Simulation summary

- lanthanum yttrium carbide (LaYC4) (space group Cmmm, #65): vdW-DF2 (remark: doubtful: it includes the strain energy of another functional's geometry) energy of mixing from YC2 and LaC2 in the I4/mmm structure 46.87 meV/atom